Computed values

At the optB86b-vdW on r2SCAN geometries level, vacancy-mediated migration of cobalt in Hf [#194] (replacing hafnium, with a hafnium-site vacancy as its partner) (remark: not checked against measurements) shows a solute–vacancy binding enthalpy at 0 K (positive when the pair is bound) of 0.10 eV.
At the a collision-limit estimate on CCSD(T)//PBE0-D3(BJ) with Lindemann falloff level, the gas-phase reaction Al(CH2CHCH2)(CH3)2 → Al(CH2CHCH2)(CH3) + CH3 (remark: not checked against measurements) shows an upper bound on the rate constant as log10(k/s⁻¹), 300 °C, 100 Pa N2 of -12.4.
At the PBEsol (partly with r2SCAN force constants) + T-matrix and Boltzmann transport level, W on Ga's site in ZnInGaO4 [R3m] (ordered model, charge +3, no free-carrier scattering, averaged over directions) (remark: the same calculation in r2SCAN missed its lab check on dopants that give free carriers; the defect's scattering is probably a little low; the real, disordered material conducts heat much less well) shows a phonon thermal conductivity at room temperature and a defect density of 1 × 10¹⁷ cm⁻³ of 23.2 W/(m K), a κL at room temperature with 1 × 10¹⁸ defects/cm³ of 23.1 W/(m K), a lattice thermal conductivity at room temperature for a defect concentration of 1 × 10¹⁹ cm⁻³ of 22.0 W/(m K), a lattice thermal conductivity at room temperature for a defect concentration of 1 × 10²⁰ cm⁻³ of 16.7 W/(m K) and a phonon heat conductivity for 1 × 10²¹ defects per cubic centimeter at room temperature of 8.45 W/(m K).
At the LAK on r2SCAN geometries level, an O atom (bonded to 1 Ga and 2 Zn; 3.55 Å from the defect) at an O vacancy holding one H (charge +1; as H on metal; the missing O was bonded to 2 Ga and 1 Zn; nearest metals Ga at 1.8 Å, Ga at 2.1 Å, Ga at 3.2 Å, Zn at 3.4 Å and Zn at 3.4 Å) in amorphous In-Ga-Zn oxide (In:Ga:Zn = 1:1:2) (remark: such values missed their lab check; a learned potential made the glass; includes a lasting rearrangement of the glass) shows a C_Q(¹⁷O) of 4.89 MHz.
At the HSE06 on r2SCAN geometries level, a single interstitial Al atom in a-CaMgSi2O6 (averaged over the lowest-energy site in each cell) (remark: not checked against measurements; a learned potential made the glass) shows a (3+/+) thermodynamic transition level above the valence band edge of 3.85 eV.
At the HSE06 level, Se on O's site in alpha-quartz SiO2 [P3221] (net spin 1 μB at charge -1 and 0 μB at charge -2, in a metastable form at charge -1) (remark: one charge is never the lowest (negative U); such values missed their lab check) shows a PL FWHM (0 K, electron capture, initial charge -1) of 0.56 eV and a PL band width W(0 K) for hole capture by the -2 state of 0.54 eV.
According to r2SCAN, an O atom (bonded to 3 Ga; to 2 Ga and 1 Zn without the defect; 3.12 Å from the defect) at an O vacancy (charge 0; the missing O was bonded to 3 Ga; nearest metals Ga at 1.6 Å, Ga at 1.6 Å, Ga at 2.3 Å, Ga at 3.3 Å and Ga at 3.7 Å) in amorphous Ga-Zn-O with Ga:Zn = 5:1 (remark: not checked against measurements; a learned potential made the glass; with the core hole its sign may differ) has an O 1s BE shift (initial state only) vs. mean O BE of the defect-free film of -0.32 eV and an O 1s binding energy shift without final-state effects, relative to the same atom in the absence of the defect of -0.21 eV.
According to r2SCAN+rVV10, Ti(OtBu)4 adsorbed on bare Cu(111) (coverage 0.67 per nm², intact) (remark: this method missed its lab check) has an adsorption energy E_ads (negative = exothermic) of -1.17 eV.
According to rev-vdW-DF2, CH3C(O)O* on Ru(10-11) has a minimum adsorbate–surface O–Ru distance of 2.06 Å, a d_max(C-H) within the adsorbate of 1.10 Å, a r(C–C) within the adsorbate of 1.50 Å and a d_C–O of the adsorbed species of 1.27 Å.
At the PBE0-D3(BJ) level, the gas-phase reaction SiMe4 + H2O → SiMe3(OH) + CH4 shows a reaction enthalpy at 298 K of -95.3 kJ mol⁻¹ and a ΔS(298 K, 1 bar) for the reaction of 11 J/(mol K).
At the transition-state theory on ωB97M-V//r2SCAN+rVV10 level, (tert-butyl)phosphine adsorbed on Si(100)-2×1:Cl, with a single Cl on every dimer atom (lateral cell area 1.18 nm², under 10 Pa of gas) (remark: not checked against measurements) shows a log10 of the fractional coverage of physisorbed or chemisorbed intact molecules in equilibrium with the gas at 250 °C, not counting reactions of -9.4.
According to HSE06+D3(BJ)//r2SCAN+rVV10, Cu_6 cluster on monolayer WSe2 (without surface reaction) (remark: the same calculation in r2SCAN+rVV10 missed its lab check) has an energy of the heaped or upright form less the flat-lying form of -0.14 eV.
According to PBE0-D3(BJ)//ωB97X-D3(BJ), the gas-phase dissociative electron attachment e⁻ + Mo(NtBu)2F2 → Mo(NtBu)F2⁻ + NtBu (remark: not checked against measurements) has a 0 K thermochemical limit for the reaction of 3.34 eV.
According to PBEsol, Al3Ir [#194] (remark: the lattice has imaginary phonons at 295 K in one or more functionals) has a lattice constant a of 4.2681 Å and a c of 7.7338 Å. As measured, it has c = 7.756 Å (Na3As type).
According to harmonic transition-state theory on RPBE//rev-vdW-DF2, the reaction Al(CH3)3* → Al(CH3)2* + CH3* on Rh(111) has a log10 k_fwd (s⁻¹) at 200 °C of 12.1, a log10 k_fwd (s⁻¹) at 300 °C of 12.1, a log10 k_fwd (s⁻¹) at 400 °C of 12.1, a log10 of the reverse reaction rate per site in s⁻¹ at unit coverages and 300 °C of 10.2 and a log10 of the reactive sticking coefficient at 300 °C of 0.0.
At the ωB97M-V/SMD//B3LYP-D4 with 12 explicit outer waters level, the aqueous equilibrium [MoO3(H2SiO4)]²⁻ + H4SiO4 + H2O ⇌ [MoO3(H3SiO4)2(H2O)]²⁻ (ligand, in any protonation state: silicate) (remark: not checked against measurements, and ωB97M-V/SMD's mean absolute error on binding constants is 1.8 log units) shows a logarithmic equilibrium constant log K at 25 °C of -1.2 and a ΔrG° at 25 °C of 6.8 kJ mol⁻¹.
According to CCSD(T)//ωB97X-D3(BJ), the gas-phase dissociative ionization e⁻ + GeF(OH)3 → GeF(OH)2 + OH⁺ + 2 e⁻ (remark: not checked against measurements) has a 0 K thermochemical limit for the reaction of 17.51 eV.
At the r2SCAN+rVV10 level, acetylacetone (enol) adsorbed on bare monoclinic ZrO2(-111) (intact molecule, surface coverage 0.75 nm^-2) (remark: at best metastable, as a reacted form is lower in r2SCAN+rVV10) shows a slab deformation energy of 1.49 eV, an adsorbate deformation energy of 2.54 eV, an adsorbate-slab interaction energy, excluding deformation energies of -5.73 eV and a dispersion component of the adsorption energy from the nonlocal correlation functional of -0.53 eV.
At the a collision-limit estimate on CCSD(T)//PBE0-D3(BJ) level, the gas-phase reaction Si(OMe)3(OtBu) → Si(OMe)3 + OtBu (remark: not checked against measurements) shows a log10(k∞,max/s⁻¹) at 200 °C of -38.6, a log10(k∞,max/s⁻¹) at 300 °C of -28.3 and a log10(k∞,max/s⁻¹) at 400 °C of -21.1.
At the LAK on r2SCAN geometries level, an O atom (bonded to 1 In and 2 Zn at 1.89 to 2.13 Å) in amorphous In-Ga-Zn-O (In:Ga:Zn = 4:2:3) (quenched, defect-free, sample ID 3) (remark: such values missed their lab check; a learned potential made the glass) shows a C_Q(¹⁷O) of 5.19 MHz.
At the r2SCAN+rVV10 level, one Al atom on a free-standing pristine PtSe2 monolayer with the octahedral 1T structure (TS for passing through the sheet) shows a distance of the atom from the monolayer mid-plane of 0.07 Å, an electrons lost by Al according to Bader charge analysis of 2.26 e, an atomic moment of aluminum by Hirshfeld analysis of 0.02 μB, a spin moment of the whole cell (N↑ − N↓) of 1 μB, a d_min(Al–Pt) of 2.28 Å and a d_min(Al–Se) of 2.36 Å.
According to ωB97M-V/SMD//B3LYP-D4, Si–Si bond cleavage by aqueous F⁻ at the (100)-like SiHF-Si edge site of the H-terminated Si10 cage cluster (1 M etchant, 3 more waters treated explicitly, associative channel) (remark: this method missed its lab check; no saddle was found, so a constrained structure stands in for it) has a G_rel of the second TS (Si–Si bond rupture, 25 °C, zero at the isolated reactants) of 37.6 kJ mol⁻¹.
According to transition-state theory on optB88-vdW//r2SCAN+rVV10, the reaction Hf(OiPr)4 → C12H27HfO4* + H* (by C-H scission, on the surface's metal atoms; Hf(OiPr)4 = tetraisopropoxohafnium) on bare TiN(100) (1.78 nm² cell, gas at 10 Pa) (remark: r2SCAN+rVV10 missed its lab check on sticking probabilities; assumes that the H is carried off) has a common logarithm of the net per-site reaction rate in s⁻¹ at 150 °C, competition from other reactions ignored of -7.7, a common logarithm of the net per-site reaction rate in s⁻¹ at 250 °C, competition from other reactions ignored of -3.8, a common logarithm of the net per-site reaction rate in s⁻¹ at 350 °C, competition from other reactions ignored of -1.2 and a common logarithm of the net per-site reaction rate in s⁻¹ at 450 °C, competition from other reactions ignored of 0.7.
At the r2SCAN-D4//ωB97X-D3(BJ) level, the gas-phase dissociative ionization e⁻ + dmp → CH2NMe2 + C2H4⁺ + 2 e⁻ (parent molecule: 3-dimethylaminopropyl radical) (remark: not checked against measurements) shows a 0 K thermochemical limit for the reaction of 10.85 eV.